Computed values

| Compound | Space group | Case | Functional | Remark | Result |
|---|---|---|---|---|---|
| TiO2 (amorphous) | - | one Ne atom, bottleneck geometry for a single cell: centre to nearest atom of the empty glass 0.99 Å, ring composition 4 Ti and 4 O, shortest guest–glass separation Ne···O 2.19 Å | r2SCAN+rVV10 | a learned potential made the glass; bonds of the glass change | jump distance 5.7 angstrom; largest net host-atom displacement for the hop across the barrier 0.5 angstrom; single-jump Ea from the less stable side (coarser settings) 1.87 eV; activation energy for that single hop out of the deeper well (coarser computational settings) 1.88 eV |
| amorphous gallium-zinc oxide (1:1 Ga:Zn) | - | O atom (bonded to 1 Ga and 3 Zn; 2.64 Å from the defect) at an O vacancy holding one H (charge +1; as H on metal; the missing O was bonded to 2 Ga and 2 Zn; nearest metals Ga at 1.8 Å, Zn at 2.0 Å, Ga at 2.5 Å, Zn at 2.7 Å and Zn at 2.9 Å) | LAK on r2SCAN geometries | such values missed their lab check; a learned potential made the glass | NQCC C_Q for ¹⁷O 3.01 MHz |
| Ti segregated at the fcc Rh Σ5 (310)[001] symmetric tilt GB | - | taking the place of rhodium atoms, 1.09 solute atoms per square nanometre | PBEsol + Landauer transport | the same calculation in r2SCAN missed its lab check on pure metals' clean boundaries; may not be converged | solute-induced increase in specific grain boundary resistance 0.035 fΩ m²; Sharvin-corrected specific resistance 0.579 fΩ m²; mean electron reflection probability 57.6 %; Landauer conductance per unit area 0.9962 ×10¹⁵ S/m² |
| 4H-SiC | P63mc | F on C's site next to P on Si's site, 4H polytype, charge +1, spin 1/2, on the hexagonal site of Si and the quasi-cubic site of C, about C1 symmetry, nucleus: Si with 4 C at 1.88 to 1.89 Å, 2.94 Å from the atom with the most spin | PBEsol on HSE06 geometries | the isotropic part lacks core polarization | isotropic hyperfine constant a(²⁹Si) -33.2 MHz; silicon-29 dipolar hyperfine coupling constant (A∥ − A_iso)/2 -2.15 MHz |